Computed values

| crystal | space group | method | maximum principal value of the scandium Born effective charge tensor [e] |
|---|---|---|---|
| Ir1 O12 Sc6 | R-3 | derived from Berry phases for the Born charges (r2SCAN) | 4.78 |